Calculated properties

## TlFeCl₄ (#88)
DFT (PBE) results
density ρ: 3.51 g cm⁻³
decomposition energy (negative if stable): 11 meV/atom
cohesive energy per atom: 3.06 eV per atom

## Ta₃WMoC₄ (#160)
r2SCAN meta-GGA results
density ρ: 13.91 g cm⁻³
cohesive energy per atom: 8.01 eV per atom
total density of states (TDOS) at E_F: 0.34 per eV per atom

## VCl₂ (#15)
r2SCAN+U results
density ρ: 3.08 g cm⁻³
observed: VCl2 (hexagonal, P-3m1): density 3.09 g/cm³

## RbCrH₂S (#63)
r2SCAN meta-GGA results
density ρ: 2.78 g cm⁻³
cohesive energy per atom: 3.00 eV per atom

## ordered Mg₂.₅Cd₀.₅PN (#123)
r2SCAN+rVV10 results
density ρ: 3.62 g cm⁻³
decomposition energy (negative if stable): 162 meV/atom
cohesive energy per atom: 3.40 eV per atom

## cubic FeF₃ (#221)
DFT (PBE) results
density ρ: 3.18 g cm⁻³
cohesive energy per atom: 4.29 eV per atom
observed: FeF3 (D0_12, R-3c): density 3.52 g/cm³; FeF3 (R-3c): cohesive energy 4.25 eV per atom (heats of formation)

## β-Mn2V2O7 (C2/m)
DFT (PBE) results
density ρ: 3.88 g cm⁻³
decomposition energy (negative if stable): -32 meV/atom
cohesive energy per atom: 5.76 eV per atom
observed: density 3.8 g/cm³ (thortveitite type, X-ray)

## Mg₃Pd₄Pt₂Cu₃ (#115)
r2SCAN meta-GGA results
density ρ: 10.50 g cm⁻³
decomposition energy (negative if stable): 4 meV/atom
cohesive energy per atom: 4.22 eV per atom
total density of states (TDOS) at E_F: 0.21 per eV per atom

## calcite-type VBO₃
r2SCAN+rVV10 results
density ρ: 4.11 g cm⁻³
decomposition energy (negative if stable): -16 meV/atom
cohesive energy per atom: 6.64 eV per atom

## 3R-MoS₂
r2SCAN+D4 results
density ρ: 4.89 g cm⁻³
decomposition energy (negative if stable): -256 meV/atom
observed: density 5.0098 g/cm³ (3R, single crystal)

## Ag₃Zn₂Cl₁₀ (#148)
r2SCAN+rVV10 results
density ρ: 3.11 g cm⁻³
decomposition energy (negative if stable): 124 meV/atom
cohesive energy per atom: 2.52 eV per atom

## LaAgTe₂ (#164)
r2SCAN meta-GGA results
density ρ: 6.60 g cm⁻³
decomposition energy (negative if stable): 84 meV/atom
cohesive energy per atom: 3.98 eV per atom

## CdFeO₃ (#62)
r2SCAN+U results
density ρ: 6.77 g cm⁻³
decomposition energy (negative if stable): 74 meV/atom
total density of states (TDOS) at E_F: 0.01 per eV per atom

## Rh₂NbSn (#139)
DFT (PBE) results
density ρ: 10.55 g cm⁻³
decomposition energy (negative if stable): 42 meV/atom
cohesive energy per atom: 5.85 eV per atom
total density of states (TDOS) at E_F: 0.88 per eV per atom

## PrRu₂Zn₂B (#123)
DFT (PBE) results
density ρ: 8.20 g cm⁻³
decomposition energy (negative if stable): -17 meV/atom
total density of states (TDOS) at E_F: 0.53 per eV per atom

## TiMnP (P-62m), no spin
r2SCAN meta-GGA results
density ρ: 6.03 g cm⁻³
cohesive energy per atom: 4.70 eV per atom
total density of states (TDOS) at E_F: 0.719 per eV per atom

## BaRu₂O₅F₂ (#5)
r2SCAN+rVV10 results
density ρ: 4.78 g cm⁻³
decomposition energy (negative if stable): 460 meV/atom
cohesive energy per atom: 4.72 eV per atom

## Sr₂AlOsO₆ (#5)
r2SCAN+rVV10 results
density ρ: 7.07 g cm⁻³
decomposition energy (negative if stable): 26 meV/atom
cohesive energy per atom: 6.00 eV per atom

## YZn₂ (#191)
r2SCAN meta-GGA results
density ρ: 6.09 g cm⁻³
cohesive energy per atom: 2.80 eV per atom
total density of states (TDOS) at E_F: 0.55 per eV per atom

## Ti₂GeN (#194)
r2SCAN meta-GGA results
density ρ: 5.94 g cm⁻³
cohesive energy per atom: 5.81 eV per atom
total density of states (TDOS) at E_F: 0.49 per eV per atom

## CoCrS₂ (#160)
r2SCAN+rVV10 results
density ρ: 4.60 g cm⁻³
cohesive energy per atom: 4.41 eV per atom
total density of states (TDOS) at E_F: 0.443 per eV per atom

## tetragonal BiOI
r2SCAN+D4 results
density ρ: 7.83 g cm⁻³
decomposition energy (negative if stable): -35 meV/atom
observed: density 8.01 g/cm³ (tetragonal)

## BaSnN₂ (#166)
r2SCAN meta-GGA results
density ρ: 7.41 g cm⁻³
decomposition energy (negative if stable): 316 meV/atom
cohesive energy per atom: 3.92 eV per atom

## RbICl (#2)
DFT (PBE) results
density ρ: 2.11 g cm⁻³
cohesive energy per atom: 2.46 eV per atom

## alpha-CeC₂
DFT (PBE) results
density ρ: 6.07 g cm⁻³
decomposition energy (negative if stable): 53 meV/atom
cohesive energy per atom: 6.86 eV per atom
total density of states (TDOS) at E_F: 1.31 per eV per atom
observed: density 5.47 g/cm³

## Hf₇W₂C₈ (#164), treated as non-magnetic
r2SCAN meta-GGA results
density ρ: 13.46 g cm⁻³
cohesive energy per atom: 8.01 eV per atom
total density of states (TDOS) at E_F: 0.17 per eV per atom

## La₃Au₃Bi₄ (#220)
r2SCAN+rVV10 results
density ρ: 11.10 g cm⁻³
decomposition energy (negative if stable): -78 meV/atom
cohesive energy per atom: 4.38 eV per atom

## ScMnC₂ (#194), treated as non-magnetic
r2SCAN meta-GGA results
density ρ: 5.13 g cm⁻³
cohesive energy per atom: 5.87 eV per atom
total density of states (TDOS) at E_F: 0.70 per eV per atom

## CaMg₂F₆ (#139)
r2SCAN meta-GGA results
density ρ: 3.37 g cm⁻³
decomposition energy (negative if stable): 145 meV/atom
cohesive energy per atom: 5.02 eV per atom

## tetragonal inverse Heusler Mn₂PtGa
r2SCAN meta-GGA results
density ρ: 10.72 g cm⁻³
decomposition energy (negative if stable): 16 meV/atom
cohesive energy per atom: 4.26 eV per atom
total density of states (TDOS) at E_F: 0.46 per eV per atom

## Mn₅Ge₃N₈ (#81)
r2SCAN meta-GGA results
density ρ: 5.42 g cm⁻³
cohesive energy per atom: 4.52 eV per atom
total density of states (TDOS) at E_F: 0.107 per eV per atom

## MgBe₂P₂ (#164)
r2SCAN meta-GGA results
density ρ: 2.43 g cm⁻³
cohesive energy per atom: 3.79 eV per atom